{"formula": "α-Al2O3 (0001) (hydroxylated, bridging OH: 15.3 nm⁻²)", "case": "Al atom (in C3H8AlO2; bonded to 2 O, and to 3 O of the surface) of the adsorbed product of the step O-AlMe(OiPr)* + H2O → O-Al(OH)(OiPr)* + CH4 (earlier: AlMe2(OiPr) monomer binds at O-H and loses Me as CH4), coverage = 0.73/nm2", "xc": "HSE06 ΔSCF on r2SCAN+rVV10 geometries", "remark": "its lab check passed, but had no case like this; the product may have lower forms", "Al 2p3/2 binding energy shift relative to the substrate peak [eV]": 0.37}